With PET-OMat-S (machine-learned potential), we obtain for tetragonal AgKC₂ (P4/mmm, tetragonal) ((110) in-plane biaxial strain of -2.25%, no out-of-plane cell relaxation) an E(ε) − E(0) of 13.42 meV atom⁻¹ and an average in-plane stress (σxx + σyy)/2 (tensile > 0) of -4.082 GPa.
Calculations on CdI2-type HfSe₂ (under uniaxial strain of +0.8% in the [11̄00] direction) with vdW-DF3-opt1 yield an E(ε) − E(0) of 0.543 meV atom⁻¹ and a longitudinal stress in uniaxial tension (+) or compression (−) of 0.899 GPa.
With PET-OMat-S (machine-learned potential), we obtain for cubic InY₃N (Pm3̄m, cubic) ((001) in-plane biaxial strain of +2.25%, no out-of-plane cell relaxation) an E(ε) − E(0) of 14.19 meV atom⁻¹ and an average in-plane stress (σxx + σyy)/2 (tensile > 0) of 4.254 GPa.
With PET-MAD-S 1.6 (machine-learned potential), we obtain for monoclinic BiO₂ (C2/c, monoclinic) (under uniaxial strain of +3% in the [001] direction) an E(ε) − E(0) of 3.855 meV atom⁻¹ and a longitudinal stress in uniaxial tension (+) or compression (−) of 2.720 GPa.
With GFN1-xTB (tight binding), we obtain for rhombohedral ordered In₀.₂Al₀.₈P₀.₂As₀.₈ (R3m, rhombohedral) (uniaxially strained by +1.5% along [0001], zero transverse strain) an E(ε) − E(0) of 1.746 meV atom⁻¹ and a longitudinal stress in uniaxial tension (+) or compression (−) of 1.640 GPa.
With SevenNet-0+D3(BJ) (machine-learned potential), we obtain for tetragonal SnZnSb₂ (I4̄2d, tetragonal) ((110) in-plane biaxial strain of -0.75%) an E(ε) − E(0) of 0.468 meV atom⁻¹ and an average in-plane stress (σxx + σyy)/2 (tensile > 0) of -0.318 GPa.
Calculations on rhombohedral In₆NP₄As (R3, rhombohedral) ((0001) in-plane biaxial strain of +1%) with DFT-r2SCAN yield an E(ε) − E(0) of 2.283 meV atom⁻¹ and an average in-plane stress (σxx + σyy)/2 (tensile > 0) of 1.483 GPa.
Calculations on cubic Cd₃BeS₄ (P4̄3m, cubic) ((001) in-plane biaxial strain of +1%) with r2SCAN+D3(BJ)-ATM yield an E(ε) − E(0) of 0.938 meV atom⁻¹ and an average in-plane stress (σxx + σyy)/2 (tensile > 0) of 0.680 GPa.